DFT results

DFT (r2SCAN) predicts that Bi diffusing by the vacancy mechanism in hexagonal titanium diboride (TiB2) (P6/mmm) (substituting for Ti, as a complex with a vacant Ti site) (remark: this method missed its lab check; may not be converged with the cell's size; an upper bound) has an extrinsic diffusion activation energy (fixed vacancy concentration) of 4.74 eV.
HSE06 on r²SCAN geometries predicts that interstitial Pd at the 30° Shockley partial in Si (Fd-3m) (Burgers vector 1/6⟨112⟩, line along ⟨110⟩, glide plane (111), core structure: glide set, with its core atoms paired along the line, one defect per 15.4 Å of line) (remark: the same calculation in r2SCAN missed its lab check) has a defect–dislocation binding energy for q = 0, positive for attraction of 0.76 eV.
rev-vdW-DF2 predicts that the reaction NiCp(NO)* → Ni(Cp)* + NO* on Ni/Si-terminated NiSi(111) precovered with 1.9 (Cp) per nm² (1.54 nm² surface supercell) has a Ni-N bond length in the transition state (breaking bond) of 3.38 Å, a TS imaginary mode frequency with a frozen slab (absolute value) of 64 cm-1, a net Bader charge on the adsorbate in the activated complex of -2.41 e and a zero-point vibrational energy correction to the forward reaction barrier of -0.01 eV.
DFT (r2SCAN) predicts that a (0001) slab of hexagonal rhenium (Re) (P63/mmc) (outermost Re atom of a relaxed 1×1 slab, thickness 17.8 Å, interlayer spacing 2.23 Å at the cleavage plane) (remark: in r2SCAN the structure is unstable, or nearly so, even before it's strained; may depend on the slab's thickness) has an outward displacement from the ideal bulk position of -0.11 Å, a lateral displacement relative to the bulk-terminated position of 0.00 Å, a partial charge from Bader analysis of -0.08 e and a minimum Re-Re distance of 2.624 Å.
DD-RSH-CAM predicts that an interstitial Pd atom (Pd_i) in yttrium aluminum garnet (Y3Al5O12) (remark: a lower state may be missing; this method missed its lab check on levels) has a zero-phonon transition energy for electron capture by the q = +2 defect of 4.53 eV, a lattice relaxation energy for electron capture by the +2 charge state of 2.28 eV, a PL peak position for radiative electron capture by the +2 charge state of 2.25 eV and a photoluminescence linewidth at 300 K for recombination of a conduction-band electron with the defect in charge state +2 of 0.96 eV.
ωB97M-V//ωB97X-D3(BJ) predicts that the gas-phase dissociative electron attachment e⁻ + Ru(NH2)(hfac)(CO)2 → Ru(hfac)(CO)2 + NH2⁻ (hfac: hexafluoroacetylacetonato) (remark: not checked against measurements) has a thermochemical reaction threshold ΔE(0 K) of 1.45 eV.
DFT (PBEsol) predicts that the band of the Ga-O stretch of O bonded to Ga, In and Zn (mixed with the Zn-O stretch of O bonded to two Ga and two Zn; one mode per cell) at the reacting site before the step O-H* + O-ZnEt* → (O)2Zn* + C2H6 (earlier: ZnEt2 binds at O-H and loses Et as C2H6) on a-InGaZnO4 surface at a coverage of 6.9 OH/nm² (1.2 nm² supercell) (remark: one small patch, and a learned potential made the glass) has a ⟨d⟩ of the stretching bonds of 1.902 Å.
r²SCAN+rVV10 predicts that the band of the bend of OH bonded to two Hf (the highest in wavenumber of 5 such; 3 modes per cell) at the reacting site before the step O-H* + HfCl4 → O-HfCl3* + HCl on hydroxylated monoclinic HfO2(001), with 7.6 bridging OH per nm² (1.1 nm² cell) (remark: such values missed their lab check in r2SCAN+rVV10) has an intensity-weighted mean harmonic frequency of 1107 cm-1 and a harmonic wavenumber with deuterium substituted for hydrogen of 802 cm-1.
HSE06 ΔSCF gives a Zr atom (bonded to 6 O at 2.10 to 2.22 Å; 2.2 Å from the defect's centre; 2.6 Å into the amorphous ZrO2 from the interface) at an O vacancy (charge 0; 1.9 Å into the amorphous ZrO2 from the interface) in a stack of amorphous ZrO2/amorphous Al2O3 heterostructure (remark: atoms' shifts narrowly missed their lab check; one small model of the interface) a Zr 3d chemical shift relative to the same atom in the absence of the defect of -1.10 eV.
optB88-vdW//rev-vdW-DF2 gives the reaction Mo(CH2CHCH2)Cp(CO)2* → Mo(CH2CHCH2)(CO)2* + (Cp)* on Mo(111) (remark: this method puts whole depositions too far uphill) a ΔE_rxn (species adsorbed separately) of -1.01 eV.
r²SCAN molecular dynamics predicts that one impact of a neutral 15 eV Ar atom on bare TiN(100) (incident along the normal, on a line that passes 1.08 Å from N at the top and 1.12 Å from Ti 0.2 Å below the top, slab at 0 K) (remark: one trajectory, not a mean) has a maximum depth d_max of Ar below the topmost host atom (negative above it) of -1.01 Å, a minimum over time of the distance from the projectile to the nearest N atom of 1.98 Å, a minimum over time of the distance from the projectile to the nearest Ti atom of 1.81 Å, a max. recoil energy (target Ti atoms) of 3.68 eV and a max. recoil energy (target N atoms) of 1.70 eV.
HISS gives a Ga dangling bond (backed by three N) with added OH near the interface of SiO2 on the polar faces of Al0.25Ga0.75N (0.6 Å into the Al0.25Ga0.75N from interface 1, the metal face, (0001), of Al0.25Ga0.75N against SiO2) (remark: one site in one model; a metastable level in HSE06; a lower structure may be missing; the passivant also bonds to other atoms; the same calculation in HSE06 missed its lab check) a thermodynamic charge transition level ε(+2/+1) referenced to the Al0.25Ga0.75N valence band maximum of 0.79 eV and a thermodynamic charge transition level ε(+1/0) referenced to the Al0.25Ga0.75N valence band maximum of 0.05 eV.